Calculated properties

Calculations on an F atom (bonded to B) of intact adsorbed BF3 on clean MgO(100) surface (adsorbed at a surface density of 0.71 × 10¹⁴ per cm²) with PBEsol ΔSCF on r2SCAN+rVV10 geometries (remark: its lab check passed, but had no case like this) yield a core-level F 1s binding energy (from the vacuum level of the adsorbate-free surface, calibrated to one measured line) of 690.82 eV.
With HSE06 ΔSCF on r2SCAN+rVV10 geometries, we obtain for an F atom (in F4W; bonded to W, and to Al of the surface; one of 2 alike) of the adsorbed product of the step WF5* → WF4* + F* (earlier: WF6 dissociates at its bond to F) on clean (0001)-oriented α-Al2O3 surface (adsorbed at a surface density of 0.73 × 10¹⁴ per cm²) (remark: its lab check passed, but had no case like this; the product may have lower forms) a core-level F 1s binding energy (from the vacuum level of the adsorbate-free surface, calibrated to one measured line) of 691.73 eV.
Calculations on an F atom (bonded to 2 In of the surface) of reacted HF (split into F (on In) and H (on O)) on uncovered (111) face of In2O3 in its bixbyite form (adsorbed at a surface density of 0.56 × 10¹⁴ per cm²) with HSE06 ΔSCF on r2SCAN+rVV10 geometries (remark: its lab check passed, but had no case like this; other products may be lower) yield a core-level F 1s binding energy (from the vacuum level of the adsorbate-free surface, calibrated to one measured line) of 688.62 eV.
Calculations on an added F atom (bonded to 1 Si at 1.57 Å; 5.7 Å into the amorphous SiO2 from the interface) at an O vacancy with added F (charge +1; 5.7 Å into the amorphous SiO2 from the interface) in a stack of non-crystalline SiO2 layer over a non-crystalline InGaZnO4 underlayer with r2SCAN ΔSCF on HSE06 geometries (remark: atoms' shifts narrowly missed their lab check; one small model of the interface) yield a core-level F 1s binding energy (from the valence band maximum of amorphous InGaZnO4, calibrated to one measured line) of 684.74 eV.